{"compound": "Mo2WAl", "space_group": "#225", "method": "rev-vdW-DF2", "density of states within about 0.2 eV of the Fermi level [states/eV per atom]": 0.865, "mean Fermi velocity [10⁵ m/s]": 4.345}
{"compound": "Ta8AlGaGe2", "space_group": "P422", "system": "+2.4% biaxial strain in the (001) plane", "method": "PET-OMAD-S (machine-learned potential)", "remark": "without LO-TO splitting", "top optical phonon [cm-1]": 428}
{"compound": "ordered Ga0.25Sc0.5Al0.25N", "space_group": "#47", "method": "HSE06 hybrid DFT", "mean electron mass [m_e]": 0.28}
{"compound": "TaZr3C2N2", "space_group": "Cmmm", "method": "DFT (PBEsol)", "energy of formation [eV/atom]": -1.38}
{"compound": "NaTl4Br3I2", "space_group": "#12", "method": "r2SCAN meta-GGA", "mean electron mass [m_e]": 0.51}
{"compound": "Ti2MoRu", "space_group": "#225", "method": "mBEEF", "energy of formation [eV/atom]": -0.43}
{"compound": "LiCu3", "space_group": "#25", "system": "on the lattice of PdCu3", "method": "HSE06 hybrid DFT", "calculated band gap [eV]": 0.00}
{"compound": "CaAl2As2", "space_group": "#166", "method": "rSCAN", "calculated band gap [eV]": 0.47}
{"compound": "Tl2SeSO5", "space_group": "#1", "method": "r2SCAN meta-GGA", "hole mass (harmonic mean over directions) [m_e]": 1.457}
{"compound": "KBeAs", "space_group": "#187", "method": "PET-MAD-S 1.6+D3(BJ) (machine-learned potential)", "energy of formation [eV/atom]": -0.55}
{"compound": "ordered CuS0.5Te0.5", "space_group": "#115", "method": "r2SCAN meta-GGA", "resistivity from phonons at 300 K (in the basal plane) [μΩ cm]": 18.04, "resistivity from phonons at 300 K (along c) [μΩ cm]": 36.78, "electron-phonon coupling constant λ": 0.418, "electrons' mean free path at 300 K [nm]": 7.328}
{"compound": "TiPdB", "space_group": "P-3m1", "method": "r²SCAN+rVV10", "volume [Å³/atom]": 12.0}
{"compound": "Y4GeO8", "space_group": "#12", "method": "r²SCAN+rVV10", "mean electron mass [m_e]": 0.58}
{"compound": "SrMg3O4", "space_group": "#65", "system": "on the lattice of CaMg3O4", "method": "HSE06 hybrid DFT", "calculated band gap [eV]": 5.39}
{"compound": "CsKPdCl4", "space_group": "#47", "method": "PET-MAD-S 1.6 (machine-learned potential)", "lowest optical phonon at the zone centre (negative if imaginary) [cm⁻¹]": 60.19}
{"compound": "BaGa3Al4", "space_group": "#123", "method": "r2SCAN meta-GGA", "resistivity from phonons at 300 K (in the basal plane) [μΩ cm]": 13.12, "resistivity from phonons at 300 K (along c) [μΩ cm]": 61.65, "electron-phonon coupling constant λ": 0.283, "electrons' mean free path at 300 K [nm]": 14.50}
{"compound": "Ru5Ag3", "space_group": "Amm2", "method": "DFT (PBEsol)", "lowest optical phonon at the zone centre (negative if imaginary) [cm⁻¹]": 61.50, "electron-phonon coupling constant λ": 0.595, "electrons' mean free path at 300 K [nm]": 1.939}
{"compound": "RuAu3", "space_group": "P-6m2", "method": "r2SCAN meta-GGA", "remark": "doubtful: the run may have ended in a false, metastable or unconverged electronic or spin state", "net moment [μB/atom]": 0.00}
{"compound": "ordered Ba0.5Sr0.5PtGe3", "space_group": "#38", "system": "-1.5% uniaxial strain along [001], other dimensions held", "method": "DFT (PBEsol)", "density of states within about 0.2 eV of the Fermi level [states/eV per atom]": 0.319, "energy relative to the unstrained cell [meV/atom]": 2.110, "uniaxial stress, positive in tension [GPa]": -2.251}
{"compound": "TaNb2Sb3", "space_group": "#44", "system": "at 3 GPa", "method": "r2SCAN meta-GGA", "volume [Å³/atom]": 20.8}
{"compound": "SnSi3", "space_group": "P-3m1", "system": "at 3 GPa", "method": "r2SCAN meta-GGA", "volume [Å³/atom]": 22.6}
{"compound": "strontium lutetium oxide", "space_group": "#63", "method": "DFT (PBEsol)", "lowest optical phonon at the zone centre (negative if imaginary) [cm⁻¹]": 44.01, "mean lattice thermal conductivity at 300 K [W/(m K)]": 8.149, "mean lattice thermal conductivity at 300 K with a single isotope of each element [W/(m K)]": 8.165}
{"compound": "CsRb2TeF", "space_group": "P4/mmm", "method": "PBEsol+D3(BJ)", "volume [Å³/atom]": 32.7}
{"compound": "SrInBi", "space_group": "#156", "method": "HSE06 hybrid DFT", "calculated smallest direct gap [eV]": 0.683}
{"compound": "ordered MgAl1.5In0.5Se4", "space_group": "#166", "method": "r2SCAN meta-GGA", "density [g/cm³]": 4.486, "mean distance to the nearest neighbour [Å]": 2.574, "lattice constant a [Å]": 7.664, "lattice constant c [Å]": 19.12, "mean distance from Al to its 6 nearest neighbours [Å]": 2.584, "mean distance from In to its 6 nearest neighbours [Å]": 2.721}
{"compound": "SrCu4Ag", "space_group": "F-43m", "method": "DFT (PBEsol)", "lowest optical phonon at the zone centre (negative if imaginary) [cm⁻¹]": 85.43, "electron-phonon coupling constant λ": 0.384, "electrons' mean free path at 300 K [nm]": 9.081}
{"compound": "BaAsO3", "space_group": "Fm-3m", "method": "vdW-DF2", "bulk modulus [GPa]": 115}
{"compound": "LuSc2Sn3O6", "space_group": "#12", "method": "rVV10", "density of states within about 0.4 eV of the Fermi level [states/eV per atom]": 0.123}
{"compound": "ordered Ga0.5Al0.5BP2", "space_group": "#6", "system": "-2.4% biaxial strain in the (100) plane", "method": "HSE06 hybrid DFT", "lattice constant a [Å]": 6.124, "lattice constant b [Å]": 3.436, "lattice constant c [Å]": 6.103, "density [g/cm³]": 3.293, "mean distance to the nearest neighbour [Å]": 2.046, "shortest distance from P to its first shell of neighbours [Å]": 1.938}
{"compound": "potassium tellurite", "space_group": "#9", "method": "MACE-MPA-0 (machine-learned potential)", "shear modulus (Hill average) [GPa]": 10.65, "Young's modulus (Hill average) [GPa]": 27.04, "Poisson's ratio (Hill average)": 0.270, "longitudinal speed of sound in a polycrystal [km/s]": 3.164, "transverse speed of sound in a polycrystal [km/s]": 1.776, "elastic Debye temperature [K]": 213.9}
{"compound": "scheelite-type barium tungstate", "system": "at 4.5 GPa", "method": "r2SCAN meta-GGA", "volume [Å³/atom]": 15.8}
{"compound": "In3Al3As2Sb4", "space_group": "#156", "method": "r²SCANh+SOC", "calculated band gap [eV]": 0.18}